LaRhSi (P213) (r2SCAN structure) was studied in r2SCAN + SOC + Boltzmann transport with a constant mean free path (remark: not checked against measurements), where its transverse orbital magnetoresistance Δρ/ρ at Bλ = 100 T nm (averaged over three axes) equals 1.2 %, its transverse orbital magnetoresistance Δρ/ρ at Bλ = 1000 T nm (averaged over three axes) equals 46 %, its ordinary (orbital) longitudinal magnetoresistance averaged over three axes at a field–mean-free-path product of 100 T nm equals 0.28 % and its ordinary (orbital) longitudinal magnetoresistance averaged over three axes at a field–mean-free-path product of 1000 T nm equals 6.3 %.
the hydrolysis of the Si–O bond of Si(OCH2CH3)3-OCH2CH3 in aqueous solution (3 further explicit waters, in pure water, associative path) was studied in r2SCAN-D4/SMD//B3LYP-D4 (remark: this method missed its lab check), where its Gibbs free energy of the reactant complex relative to the separated reactants at 25 °C equals 10.3 kJ/mol, its G(TS1) − ΣG(isolated reactants) at 25 °C (Si–O bond formation and 3 H transfers) equals 84.6 kJ/mol, its ΔG of the first intermediate (adduct) vs. separated reactants at 25 °C equals 50.7 kJ/mol, its Gibbs free energy change from the separated reactants to the second intermediate, an adduct, at 25 °C equals 87.2 kJ/mol and its ΔG of the product complex vs. separated reactants (25 °C) equals -1.8 kJ/mol.